Compound; Space group; Case; Theory; Result
Sc4Cr5MoO24; Cmm2; (010) surface; r2SCAN+rVV10; "semi-local DFT ionization potential (IP) 9.00 eV; EA (semi-local DFT) 6.90 eV"
cubic Co3CuGa4; Im-3m, cubic; -; HSE; calculated band-gap energy 0.00 eV